## Si segregated at the Σ5 (310)[001] symmetric tilt grain boundary in fcc Rh, most stable interstitial site, one solute atom per 0.91 nm²
r2SCAN results
remark: this method missed its lab check
dopant or impurity segregation energy, bulk Rh substitutional site as zero (negative if trapped): -0.65 eV